Simulation summary

a-Si3N4 with 4.3 NH2/nm² and 4.3 NH/nm², reaction Mo(CO)6 → Mo(CO)5* + CO at a full inhibitor layer of 1,2,4-triazole (bound by triazole + NH2* → C2H2N3* + NH3; 3.4 per nm²), less one molecule per cell,, 1.16 nm² surface unit cell, gas-phase pressure of 10 Pa; transition-state theory on rev-vdW-DF2//r2SCAN+rVV10 (remark: not checked against measurements; its edge-sharing tetrahedra may be unusually reactive; one patch of a glass that a learned potential made; the slab has a lower form; with estimated vibrations); log k (base 10, k in s⁻¹) for the surface reaction from the adsorbed state at 250 °C -3.4
amorphous SiO2 with 4.1 OH per nm², reaction O-H* + MoO2Cl2 → O-MoO2Cl* + HCl at a full inhibitor layer of methanesulfonic acid (bound by MeSO3H + OH* → CH3SO3* + H2O; 3.4 per nm²), 1.45 nm² cell, gas at 10 Pa; transition-state theory on HSE06-D3(BJ)//r2SCAN+rVV10 (remark: not checked against measurements; one patch of a glass that a learned potential made; the slab has a lower form; with estimated vibrations); log k (base 10, k in s⁻¹) for the surface reaction from the adsorbed state at 400 °C -4.1
amorphous HfO2 surface bearing 6.7 OH groups per nm², reaction O-H* + Ru(tmm)(CO)3 → O-Ru(CO)3(tmm·H)* (Ru(tmm)(CO)3 = tricarbonyl(trimethylenemethane)ruthenium) at a full inhibitor layer of aniline (bound by aniline + OH* → C6H6N* + H2O; 4.2 per nm²), less one molecule per cell,, 1.19 nm² surface unit cell, gas-phase pressure of 10 Pa; transition-state theory on ωB97M-V//r2SCAN+rVV10 (remark: not checked against measurements; one patch of a glass that a learned potential made; with estimated vibrations); log k (base 10, k in s⁻¹) for the surface reaction from the adsorbed state at 250 °C -17.8
pristine W(110), reaction HfCp(NMe2)3 → Hf(C5H5)(NMe2)2* + NMe2* (HfCp(NMe2)3 = (cyclopentadienyl)tris(dimethylamido)hafnium) at a full inhibitor layer of trimethoxy(phenyl)silane (bound by SiPh(OMe)3 → SiC9H13O3* + ½ H2; 1.3 per nm²), 1.48 nm² surface unit cell, gas-phase pressure of 10 Pa; transition-state theory on optB88-vdW//r2SCAN+rVV10 (remark: not checked against measurements; from a constrained structure, not a true saddle; with estimated vibrations); log k (base 10, k in s⁻¹) for the surface reaction from the adsorbed state at 250 °C -26.6
amorphous Al2O3 surface bearing 7.2 OH groups per nm², reaction BCl3 → BCl2* + Cl*, 1.11 nm² surface unit cell, gas-phase pressure of 10 Pa; transition-state theory on HSE06-D3(BJ)//r2SCAN+rVV10 (remark: r2SCAN+rVV10 missed its lab check on sticking probabilities; includes a surface proton's move; one patch of a glass that a learned potential made; other bonds change too; the slab has a lower form); log k (base 10, k in s⁻¹) for the surface reaction from the adsorbed state at 250 °C 8.3
pristine Ru(0001), reaction HfCp(OMe)3 → Hf(C5H5)(OMe)2* + OMe* (HfCp(OMe)3 = (cyclopentadienyl)trimethoxohafnium) at a full inhibitor layer of (dimethylamino)trimethylsilane (bound by SiMe3(NMe2) → SiC5H14N* + ½ H2; 1.9 per nm²), 1.57 nm² surface unit cell, gas-phase pressure of 10 Pa; transition-state theory on optB88-vdW//r2SCAN+rVV10 (remark: not checked against measurements; from a constrained structure, not a true saddle; the inhibitors move aside, over an unknown barrier; with estimated vibrations); log k (base 10, k in s⁻¹) for the surface reaction from the adsorbed state at 250 °C 4.6